| Crystal | Space group | Theory | ⟨m_h*⟩ (HSE06) [mₑ] |
|---|---|---|---|
| MoAs2Te2 | P3m1, no. 156 | HSE06 with spin-orbit coupling where it matters, averaged at 300 K, over all directions | 1.56 |